Simulation summary

At the r²SCAN level, Sn substituting for Al (4-fold site) in Ba7Al4Ge9 [Fmm2] (1 in 8) shows a density of states within about 0.4 eV of the Fermi energy of 0.289 states/eV per atom.

At the MS1 level, a Cd substitutional on Sb in Zn3Rh4Sb [I4/mmm] (1/4 substitution) shows a density of states within about 0.4 eV of the Fermi energy of 0.296 states/eV per atom.